transition-state theory on optB88-vdW//r2SCAN+rVV10 gives the reaction Ru(tmm)(CO)3 → Ru(tmm)(CO)2* + CO* (Ru(tmm)(CO)3 = tricarbonyl(trimethylenemethane)ruthenium) at a full inhibitor layer of dichlorodimethylsilane (bound by SiMe2Cl2 → SiC2H6Cl* + Cl*; 1.7 per nm²), less one molecule per cell, on clean TiN(100) (1.78 nm² supercell, gas pressure 10 Pa) (remark: not checked against measurements; from a constrained structure, not a true saddle; with estimated vibrations) a log10 of the reverse rate constant in s⁻¹ (250 °C) of 10.1.
transition-state theory on optB88-vdW//r2SCAN+rVV10 gives the reaction TiBr4 → TiBr3* + Br* at a full inhibitor layer of butanethiol (bound by BuSH → C4H9S* + ½ H2; 6.1 per nm²) on bare Cu(111) (1.48 nm² cell, gas at 10 Pa) (remark: not checked against measurements; a product has no bond to the surface, and might desorb; an inhibitor lifts off the surface, over an unknown barrier; from a constrained structure, not a true saddle; includes a rearrangement of the surface; the inhibitors move aside, over an unknown barrier; the top may be a constrained point on the way into the layer; with estimated vibrations) a log10 of the reverse rate constant in s⁻¹ (400 °C) of -7.2.
transition-state theory on optB88-vdW//r2SCAN+rVV10 predicts that the reaction HfCl4 → HfCl3* + Cl* at a full inhibitor layer of octylphosphonic acid (bound by OctPO3H2 → PC8H18O3* + ½ H2; 5.4 per nm²) on clean W(110) (1.48 nm² supercell, gas pressure 10 Pa) (remark: not checked against measurements; a higher saddle may lie on the way; from a constrained structure, not a true saddle; includes a rearrangement of the surface; other bonds change too; the inhibitors move aside, over an unknown barrier; with estimated vibrations) has a log10 of the reverse rate constant in s⁻¹ (250 °C) of -7.1.